Calculated properties

TM gives F6In2Zr in P-31m, trigonal (at 3 GPa) a computed energy band gap of 1.66 eV.
evGW@r²SCAN predicts that MgMnSe2 in P-4m2 has a computed energy band gap of 3.16 eV.
HSE06 predicts that niobium monosulfide in P-6m2, hexagonal (-0.75% uniaxial strain along [1-100]) has a computed energy band gap of 0.00 eV.
LDA predicts that IrNiPt in Imma, orthorhombic (at 4.5 GPa) has a computed energy band gap of 0.00 eV.
PBE0@PBE gives S2Se5TeW4 in P3m1, trigonal a computed energy band gap of 1.45 eV.
TPSSh predicts that BrCrTe in C2/m, monoclinic has a computed energy band gap of 0.91 eV.
GAM gives HfO4Ta in P4/nmm, tetragonal (at 10 GPa) a computed energy band gap of 0.00 eV.
rSCAN gives pyrite-type platinum diphosphide in Pa-3, cubic a computed energy band gap of 1.28 eV.
mTASK gives PtSnZn2 in P6_3/mmc, hexagonal a computed energy band gap of 0.00 eV.
HSE06 gives germanium diselenide in I-42d, tetragonal (+2.4% biaxial strain in the (001) plane, other dimensions held) a computed energy band gap of 2.75 eV. When unstrained GeSe2 (amorphous) is measured, the optical gap is 2.2 eV (optical absorption).
sX-LDA gives C6H16Ga2Cl4N2 in P-1 (on the lattice of C6H16Al2Cl4N2) a computed energy band gap of 5.69 eV.
sX-LDA gives Ba2Bi2Pb in Cmc2_1, orthorhombic a computed energy band gap of 0.23 eV.
HSE06 gives Pb3S4Sn in P4/mmm, tetragonal (P4/mmm order) a computed energy band gap of 0.27 eV.
GAM predicts that ZrW2MoSe3S5 in Pm (+1% uniaxial strain along [100]) has a computed energy band gap of 0.00 eV.
HSE03 gives Mg2TiZn in P4/mmm, tetragonal a computed energy band gap of 0.00 eV.
HSE06+D3 predicts that C6H10Br2HgN2S4 in P-1, triclinic (at 1.5 GPa) has a computed energy band gap of 3.99 eV.
HSE06 gives Ga2Se2Te in I4_1md, tetragonal (-0.5% biaxial strain in the (100) plane) a computed energy band gap of 2.62 eV.
HSE06 predicts that BiFNiPb in P4/nmm, tetragonal has a computed energy band gap of 0.00 eV.
PBEsol+D3(BJ) predicts that Na2S3Si in Cmc2_1, orthorhombic has a computed energy band gap of 3.04 eV.
DD-r²SCANH predicts that LaYCN2O2 in P3m1 has a computed energy band gap of 5.94 eV.
r²SCAN+rVV10 predicts that InHgO in Cmme has a computed energy band gap of 0.00 eV.
HSE06 gives GePt6Ta in P4/mmm, tetragonal a computed energy band gap of 0.00 eV.
PBEsol predicts that AsBiIn2 in P-4m2, tetragonal (on the lattice of In2BiSb) has a computed energy band gap of 0.00 eV.
LDA (VWN) predicts that FeNiPt2 in P4/mmm, tetragonal (+1.5% biaxial strain in the (001) plane) has a computed energy band gap of 0.00 eV.
HSE06 gives CaPdSr3 in I4mm, tetragonal (on the lattice of BaSr3Pd) a computed energy band gap of 0.00 eV.
HISS gives Mo5Ta3 in Imm2, orthorhombic a computed energy band gap of 0.00 eV.
r2SCAN predicts that VNi2Pb in P21/m (on the lattice of VNi2Ge) has a computed energy band gap of 0.00 eV.
r2SCAN gives Ru4V5W in P4/mmm, tetragonal a computed energy band gap of 0.00 eV.
HSE06+D3 predicts that BiF6NS2 in Cmmm, orthorhombic has a computed energy band gap of 3.06 eV.
HSE12s gives CrMo6Ta in C2/m, monoclinic (C2/m order) a computed energy band gap of 0.00 eV.
N12-SX predicts that Br2CsNa in P4/nmm, tetragonal (-0.75% biaxial strain in the (001) plane) has a computed energy band gap of 5.00 eV.
RS-DDH gives CaK2Se2 in P-3m1 (-0.8% biaxial strain in the (10-10) plane) a computed energy band gap of 3.48 eV.